DFT results

According to MACE-MPA-0 (machine-learned potential), MnFe4 (C2/m) (+1.2% biaxial strain in the (001) plane) has a strain energy of 3.089 meV per atom and an average in-plane stress (tensile positive) of 3.574 GPa.